DFT results

Task: estimate the r2SCAN result for Tl₂Cu₂TiSe₄ in C2/m.
Answer: mean distance from the Ti site to its 6 nearest neighbours 2.624 Å

Q: What does r2SCAN+rVV10 give for SnTiPt2Se8 in P2/m?
A: The mean distance from the Ti site to its 6 nearest neighbours is 2.586 Å.